compound & symmetry & system & functional & remark & result \\
\hline
gaseous [GaEt]2 & - & - & PBE0-D3(BJ) & - & R(Ga-C), central atom-ligand 2.009 angstrom; central Ga atomic charge from intrinsic atomic orbitals 0.29 e; Bader charge of the central Ga atom 0.44 e; separation of the two central atoms 2.606 angstrom \\
gas-phase reaction Zn(OiPr)2 + HF → ZnF(OiPr) + iPrOH & - & - & ωB97M-V//PBE0-D3(BJ) & not checked against measurements; the saddle lies below the separated products; the reactants first form a complex; the barrier from the reactants' complex may be much higher & one-step enthalpic barrier at 298 K, measured from the isolated reactants -51.7 kJ/mol; GTS − ΣG(separated reactants) at 298 K and 1 bar, one step -8 kJ/mol; GTS − ΣG(separated reactants) at 500 K and 1 bar, one step 22 kJ/mol; GTS − ΣG(separated reactants) at 700 K and 1 bar, one step 53 kJ/mol \\
diamond cubic Si & Fd-3m & Au on Si's site next to In on Si's site, net spin 1 μB at charge -1 and 0 μB at charge -2 & HSE06 + one-dimensional multiphonon theory & such values missed their lab check badly, and real capture can be far faster & direct multiphonon-emission cross section for conduction-band electron capture at 300 K, q = -1 1.7e-17 cm²; direct multiphonon-emission cross section for conduction-band electron capture at 150 K, q = -1 6.4e-18 cm²; direct multiphonon-emission cross section for conduction-band electron capture at 450 K, q = -1 2.4e-17 cm²; electron capture coefficient Cn at 300 K by direct multiphonon capture, initial charge state -1 3.6e-10 cm³/s; thermal activation energy of σn near 300 K, electron capture at q = -1 0.03 eV \\
alpha-Al2O3 & R-3c & ruthenium replacing aluminum, M_tot = 0 μ_B at q = -1, M_tot = 1 μ_B at q = -2 & HISS & one charge is never the lowest (negative U); the carrier changes its orbital on the way; such barriers missed their lab check, and real ones can be far lower & nonradiative electron capture barrier in the Marcus approximation, charge state -1 before capture 0.10 eV \\
heavily W-doped In2O3 (Ia-3) with 3.12% substitution on the In sublattice (9.5×10²⁰ cm⁻³) & - & periodic neutral impurity centers of point group 2, first coordination shell of 6 O, pristine r2SCAN lattice vectors, non-SOC calculation & TASK on r2SCAN geometries & the same calculation in HSE06 missed its lab check; another form is close in energy, and other methods may prefer it & computed carrier-induced bandgap shift at matched electron density (undoped host, uniform neutralising background) -0.053 eV; optical bandgap increase of the undoped host with as many excess electrons in a homogeneous neutralizing background 1.084 eV; optical mass m_opt with the donors replaced by host atoms and jellium at the same free-electron count 0.395 m0; intraband plasma frequency of the pure host at equal electron doping with a homogeneous neutralizing background 1.83 eV \\
bare W(110) & - & ordered monolayer of the phosphonic acid C12H24F3O3P (R-PO(OH)2 → RPO3H* + ½ H2, R = 12,12,12-trifluorododecyl), 4.04 molecules per nm², 2 per cell & BEEF-vdW on rev-vdW-DF2 geometries & not checked against measurements & SAM formation energy per molecule vs the unfunctionalized surface and gas-phase precursor (negative if exothermic) -3.03 eV; substrate workfunction (WF) before SAM deposition 5.07 eV \\
HfO2:Sc,Nb (6.25 and 6.25 cat%, respectively) in the monoclinic P21/c phase & - & zero external stress, random alloy modelled by one Hf28Sc2Nb2O64 SQS & r2SCAN+rVV10 & not checked against measurements & VRH bulk modulus 188 GPa; Hill shear modulus, GH 102 GPa \\
ZrO2 (amorphous) & - & one H2 molecule, at the minimum-energy site of one simulation cell, centre 2.45 Å from the closest atom of the guest-free glass, closest contact H···O = 2.38 Å & rev-vdW-DF2 on r2SCAN+rVV10 geometries & not checked against measurements; a learned potential made the glass; for the intact gas, which may also react with the glass & solution energy (relative to the free gas, negative if bound) 0.15 eV \\
clean Ru(0001) & - & full inhibitor layer of trichloro(propyl)silane (bound by Si(nPr)Cl3 → SiC3H7Cl* + 2 Cl*), surface cell area 1.57 nm², 1.3 molecules nm⁻² & rev-vdW-DF2//r2SCAN+rVV10 & r2SCAN+rVV10 missed its lab check on layers' densities and losses; the first product reacted further & average reaction energy per molecule -3.75 eV; re-adsorption reaction energy of the least strongly bound molecule -3.74 eV \\
unsupported 6-cation-layer Hf0.5Zr0.5O2 (110) slab cleaved from the tetragonal P42/nmc phase & - & Miller indices referred to a 3.6 × 3.6 × 5.2 Å cell, alternating Hf and Zr planes, 2 H2O adsorbed per 26 Å² cell on each surface & r2SCAN+rVV10 & not checked against measurements; it may have no barrier to the lower form; only metastable & mean cation q_Bader (cation layer 1 from the surface, two-face average) 2.71 e; mean cation q_Bader (cation layer 2 from the surface, two-face average) 2.67 e; mean cation q_Bader (cation layer 3 from the surface, two-face average) 2.68 e \\
a-InGaZnO4 & - & O atom (bonded to 1 In and 2 Ga; to 1 In, 2 Ga and 1 Zn without the defect; 2.86 Å from the defect) at interstitial H (charge +1; as a hydroxyl; nearest metals Ga at 2.3 Å, Zn at 2.6 Å, In at 2.8 Å, In at 2.9 Å and In at 3.0 Å) & LAK on r2SCAN geometries & such values missed their lab check; a learned potential made the glass; includes a lasting rearrangement of the glass & oxygen-17 quadrupolar coupling C_Q 4.15 MHz \\
CaF2 & Fm-3m & oxygen replacing fluorine & DFT-HSE06 & not checked against measurements & lower end of the stable charge-state range -1 e \\